First-principles data

Task: estimate the r2SCAN+rVV10 shifted to the HSE06 gap result for C₁₇H₁₅N₃O₃ (Cc).
Answer: long-wavelength limit of the optical refractive index n∞ 1.83, ε∞ 3.34, index of refraction at 589 nm 1.90, optical birefringence (λ → ∞) 0.223, Δn(589 nm) 0.293 and Abbe number 12

Q: What does r2SCAN+rVV10 shifted to the HSE06 gap give for Na₂TlSbS₄ (P-42₁c)?
A: The long-wavelength limit of the optical refractive index n∞ is 2.38, the ε∞ is 5.66, the index of refraction at 589 nm is 2.56, the optical birefringence (λ → ∞) is 0.061, the Δn(589 nm) is 0.078 and the Abbe number is 8.9.

Task: estimate the r2SCAN+rVV10 shifted to the HSE06 gap result for Cd₂GeS₄ (I-42m).
Answer: long-wavelength limit of the optical refractive index n∞ 2.28, ε∞ 5.20, index of refraction at 589 nm 2.39, optical birefringence (λ → ∞) 0.066, Δn(589 nm) 0.068 and Abbe number 15

Task: estimate the r2SCAN+U shifted to the HSE06 gap result for Mg₁₄MnFeO₁₆ (Pmmm).
Answer: long-wavelength limit of the optical refractive index n∞ 1.77, ε∞ 3.14, index of refraction at 589 nm 1.79, optical birefringence (λ → ∞) 0.019, Δn(589 nm) 0.024 and Abbe number 45

Q: What does r2SCAN shifted to the HSE06 gap give for Tl₂Ba₃PuO₉ (P-3m1)?
A: The long-wavelength limit of the optical refractive index n∞ is 2.28, the ε∞ is 5.21, the index of refraction at 589 nm is 2.46, the optical birefringence (λ → ∞) is 0.010, the Δn(589 nm) is 0.058 and the direct-transition absorption onset at α = 1 × 10⁴ cm⁻¹ is 2.24 eV.

Task: estimate the r2SCAN+U shifted to the HSE06 gap result for K₂FePt₂O₆ (C2/m).
Answer: long-wavelength limit of the optical refractive index n∞ 2.23, ε∞ 4.99, index of refraction at 589 nm 2.36, optical birefringence (λ → ∞) 0.350, Δn(589 nm) 0.475 and direct-transition absorption onset at α = 1 × 10⁴ cm⁻¹ 1.87 eV

Q: What does r2SCAN shifted to the HSE06 gap give for KGaNpO5 (C2/c)?
A: The long-wavelength limit of the optical refractive index n∞ is 1.96, the ε∞ is 3.83, the index of refraction at 589 nm is 2.02, the optical birefringence (λ → ∞) is 0.036, the Δn(589 nm) is 0.041 and the Abbe number is 22.

Q: What does r2SCAN+U+rVV10 shifted to the HSE06 gap give for NiVBr₆ (P-31m)?
A: The long-wavelength limit of the optical refractive index n∞ is 2.45, the ε∞ is 6.02, the optical birefringence (λ → ∞) is 0.276, the Δn(589 nm) is 1.256, the direct-transition absorption onset at α = 1 × 10⁴ cm⁻¹ is 1.65 eV and the calculated E_onset − Eg is 0.22 eV.

Task: estimate the r2SCAN shifted to the HSE06 gap result for RuAs3O9 (P-1).
Answer: long-wavelength limit of the optical refractive index n∞ 1.81, ε∞ 3.27, index of refraction at 589 nm 1.86, optical birefringence (λ → ∞) 0.119, Δn(589 nm) 0.150 and direct-transition absorption onset at α = 1 × 10⁴ cm⁻¹ 2.63 eV

Q: What does r2SCAN shifted to the HSE06 gap + spin-orbit coupling give for Bi₂In₄S₉ (P2₁/m)?
A: The long-wavelength limit of the optical refractive index n∞ is 2.89, the ε∞ is 8.37, the index of refraction at 589 nm is 3.32, the optical birefringence (λ → ∞) is 0.119, the Δn(589 nm) is 0.175 and the direct-transition absorption onset at α = 1 × 10⁴ cm⁻¹ is 2.28 eV.

Q: What does r2SCAN shifted to the HSE06 gap give for Nd₃ScO₆ (R-3)?
A: The long-wavelength limit of the optical refractive index n∞ is 1.96, the ε∞ is 3.84, the index of refraction at 589 nm is 1.99, the optical birefringence (λ → ∞) is 0.012, the Δn(589 nm) is 0.012 and the Abbe number is 39.

Task: estimate the r2SCAN shifted to the HSE06 gap result for BaPaMoO₆ (P-31c).
Answer: long-wavelength limit of the optical refractive index n∞ 2.10, ε∞ 4.43, index of refraction at 589 nm 1.94, optical birefringence (λ → ∞) 0.228, Δn(589 nm) 0.352 and direct-transition absorption onset at α = 1 × 10⁴ cm⁻¹ 1.64 eV

Q: What does r2SCAN+rVV10 shifted to the HSE06 gap give for C₅H₁₂Br₃Cu₂N (P-1)?
A: The long-wavelength limit of the optical refractive index n∞ is 1.79, the ε∞ is 3.19, the index of refraction at 589 nm is 1.82, the optical birefringence (λ → ∞) is 0.050, the Δn(589 nm) is 0.056 and the Abbe number is 32.

Task: estimate the r2SCAN shifted to the HSE06 gap result for YRhTeO₆ (P-31c).
Answer: long-wavelength limit of the optical refractive index n∞ 2.06, ε∞ 4.24, index of refraction at 589 nm 2.11, optical birefringence (λ → ∞) 0.150, Δn(589 nm) 0.170 and Abbe number 29

Task: estimate the r2SCAN+rVV10 shifted to the HSE06 gap result for C32H26N2O2S4 (P-1).
Answer: long-wavelength limit of the optical refractive index n∞ 2.12, ε∞ 4.49, index of refraction at 589 nm 2.86, optical birefringence (λ → ∞) 0.852, Δn(589 nm) 2.605 and direct-transition absorption onset at α = 1 × 10⁴ cm⁻¹ 1.33 eV

Task: estimate the r2SCAN+U shifted to the HSE06 gap result for PbMnO3 (C2/c).
Answer: long-wavelength limit of the optical refractive index n∞ 2.81, ε∞ 7.92, index of refraction at 589 nm 3.18, optical birefringence (λ → ∞) 0.150, Δn(589 nm) 0.317 and direct-transition absorption onset at α = 1 × 10⁴ cm⁻¹ 2.31 eV

Task: estimate the r2SCAN+rVV10 shifted to the HSE06 gap result for Rb₄OBrCl (Cmcm).
Answer: long-wavelength limit of the optical refractive index n∞ 1.60, ε∞ 2.56, index of refraction at 589 nm 1.63, optical birefringence (λ → ∞) 0.035, Δn(589 nm) 0.093 and direct-transition absorption onset at α = 1 × 10⁴ cm⁻¹ 2.36 eV

Task: estimate the r2SCAN shifted to the HSE06 gap result for 84R-SiC.
Answer: long-wavelength limit of the optical refractive index n∞ 2.50, ε∞ 6.24, index of refraction at 589 nm 2.57, optical birefringence (λ → ∞) 0.035, Δn(589 nm) 0.042 and Abbe number 31
Measurements on SiC (3C, F-43m) find an electronic permittivity of 6.52 (300 K). Measurements on SiC (phase not stated) find a refractive index of 2.65 (powder). Measurements on SiC (α (4H or 6H)) find a size of the birefringence of 0.043 (single crystal, at 589 nm).

Task: estimate the r2SCAN shifted to the HSE06 gap result for SrPmAl₃O₇ (Cmm2).
Answer: long-wavelength limit of the optical refractive index n∞ 1.72, ε∞ 2.96, index of refraction at 589 nm 1.74, optical birefringence (λ → ∞) 0.032, Δn(589 nm) 0.034 and Abbe number 55

Task: estimate the r2SCAN shifted to the HSE06 gap + spin-orbit coupling result for PoO(SeO3) (Ima2).
Answer: long-wavelength limit of the optical refractive index n∞ 2.19, ε∞ 4.79, index of refraction at 589 nm 2.30, optical birefringence (λ → ∞) 0.154, Δn(589 nm) 0.197 and Abbe number 14

Task: estimate the r2SCAN+U shifted to the HSE06 gap result for FeTaO₄ (Cmm2).
Answer: long-wavelength limit of the optical refractive index n∞ 2.25, ε∞ 5.06, index of refraction at 589 nm 2.34, optical birefringence (λ → ∞) 0.131, Δn(589 nm) 0.140 and Abbe number 18

Task: estimate the r2SCAN+rVV10 shifted to the HSE06 gap result for Rb4SnSiS6 (Cm).
Answer: long-wavelength limit of the optical refractive index n∞ 1.93, ε∞ 3.73, index of refraction at 589 nm 1.99, optical birefringence (λ → ∞) 0.109, Δn(589 nm) 0.130 and Abbe number 20

Task: estimate the r2SCAN+rVV10 shifted to the HSE06 gap result for C12H16O2 (P-1).
Answer: long-wavelength limit of the optical refractive index n∞ 1.64, ε∞ 2.69, index of refraction at 589 nm 1.65, optical birefringence (λ → ∞) 0.107, Δn(589 nm) 0.114 and Abbe number 60

Task: estimate the r2SCAN+rVV10 shifted to the HSE06 gap result for C₆H₄Br₂S (P2₁/c).
Answer: long-wavelength limit of the optical refractive index n∞ 1.98, ε∞ 3.93, index of refraction at 589 nm 2.09, optical birefringence (λ → ∞) 0.481, Δn(589 nm) 0.633 and Abbe number 11

Task: estimate the r2SCAN shifted to the HSE06 gap result for YSF (R-3m).
Answer: long-wavelength limit of the optical refractive index n∞ 2.10, ε∞ 4.42, index of refraction at 589 nm 2.18, optical birefringence (λ → ∞) 0.091, Δn(589 nm) 0.100 and Abbe number 18

Task: estimate the r2SCAN shifted to the HSE06 gap result for NaCa2AtO6 (P21/c).
Answer: long-wavelength limit of the optical refractive index n∞ 1.90, ε∞ 3.62, index of refraction at 589 nm 1.96, optical birefringence (λ → ∞) 0.029, Δn(589 nm) 0.036 and Abbe number 19

Q: What does r2SCAN shifted to the HSE06 gap give for Lu2Ti2O7 (P21)?
A: The long-wavelength limit of the optical refractive index n∞ is 2.17, the ε∞ is 4.70, the index of refraction at 589 nm is 2.22, the optical birefringence (λ → ∞) is 0.063, the Δn(589 nm) is 0.068 and the Abbe number is 29.

Task: estimate the r2SCAN shifted to the HSE06 gap + spin-orbit coupling result for Bi₁₄O₂₀(SeO₄) (P1).
Answer: long-wavelength limit of the optical refractive index n∞ 2.30, ε∞ 5.27, index of refraction at 589 nm 2.41, optical birefringence (λ → ∞) 0.014, Δn(589 nm) 0.016 and Abbe number 15

Task: estimate the r2SCAN+rVV10 shifted to the HSE06 gap result for YVSe₂S₂ (P-1).
Answer: long-wavelength limit of the optical refractive index n∞ 2.73, ε∞ 7.45, index of refraction at 589 nm 3.27, optical birefringence (λ → ∞) 0.252, Δn(589 nm) 0.523 and direct-transition absorption onset at α = 1 × 10⁴ cm⁻¹ 2.09 eV

Task: estimate the r2SCAN shifted to the HSE06 gap result for La2NHTe (I-4m2).
Answer: long-wavelength limit of the optical refractive index n∞ 2.75, ε∞ 7.58, index of refraction at 589 nm 2.99, optical birefringence (λ → ∞) 0.064, Δn(589 nm) 0.019 and direct-transition absorption onset at α = 1 × 10⁴ cm⁻¹ 1.55 eV

Q: What does r2SCAN+rVV10 shifted to the HSE06 gap give for RbBBr₄ (Pmn2₁)?
A: The long-wavelength limit of the optical refractive index n∞ is 1.72, the ε∞ is 2.97, the index of refraction at 589 nm is 1.75, the optical birefringence (λ → ∞) is 0.020, the Δn(589 nm) is 0.021 and the Abbe number is 40.

Task: estimate the r2SCAN shifted to the HSE06 gap result for NaLi₃MnH₆ (R-3m).
Answer: long-wavelength limit of the optical refractive index n∞ 1.78, ε∞ 3.17, index of refraction at 589 nm 1.84, optical birefringence (λ → ∞) 0.006, Δn(589 nm) 0.012 and direct-transition absorption onset at α = 1 × 10⁴ cm⁻¹ 2.65 eV